First-principles data

rev-vdW-DF2 predicts that Mo(C₆H₆)(CO)₂ adsorbed on the Mo(110) surface precovered with 11.4 × 10^14 O atoms/cm² (1.75 nm² cell) (remark: this method missed its lab check on clean surfaces; the layer rearranges into a higher form than its reference, and a lower one may exist; the layer has a lower arrangement that the search missed) has a formation energy (against Mo(s), CH4(g), H2O(g) and H2(g)) of 7.81 eV and a change in adsorption energy from the clean surface (positive if weaker) of 1.87 eV. HSE06 (relaxed in HSE06) predicts that O-vacancy defect in low-density a-InGaZnO₄ (5.24 g cm⁻³) (mean over sites, Fermi level at the conduction band minimum, against ½O2) (remark: a learned potential made the glass; not checked against measurements) has a formation energy (charge +2) of 3.94 eV and a formation energy (charge 0) of 3.44 eV.